SevenNet-l3i5 (machine-learned potential) gives Pb4CdSeTe4 (space group I4/mmm) a formation enthalpy of -0.41 eV atom⁻¹.

SevenNet-l3i5 (machine-learned potential) gives CaTiBr6 (space group R-3) a formation enthalpy of -1.54 eV atom⁻¹.

AM05 predicts that Nb6GaGe (space group Pm-3) (remark: doubtful: it includes the strain energy of another functional's geometry) has a formation enthalpy of -0.27 eV atom⁻¹.

PET-OMat-S (machine-learned potential) gives LuCuCoP2 (space group I-4m2) a formation enthalpy of -0.77 eV atom⁻¹.

WC predicts that Pd2CuGa (space group P4/mmm) has a formation enthalpy of -0.47 eV atom⁻¹.

r2SCAN+rVV10 predicts that Ga4SSeTe4 (space group R3m) has a formation enthalpy of -0.29 eV atom⁻¹.

r2SCAN+SOC gives NbMoAlC (space group P-3m1) (remark: doubtful: it includes the strain energy of another functional's geometry) a formation enthalpy of -0.42 eV atom⁻¹.

r²SCAN predicts that Ti2HfZrRh12 (space group I4/mmm) has a formation enthalpy of -0.72 eV atom⁻¹.

SevenNet-0 (machine-learned potential) predicts that BAl3N3Sb (space group P3m1) (remark: doubtful: it includes the strain energy of another functional's geometry) has a formation enthalpy of -0.62 eV atom⁻¹.

SevenNet-0 (machine-learned potential) gives PbZn2O3 (space group Immm) a formation enthalpy of -1.20 eV atom⁻¹.

rev-vdW-DF2 predicts that ZrSn2SSe5 (space group P3m1) has a formation enthalpy of -0.73 eV atom⁻¹.

BEEF-vdW predicts that Y2Cu2Ga (space group Cmmm) has a formation enthalpy of -0.41 eV atom⁻¹.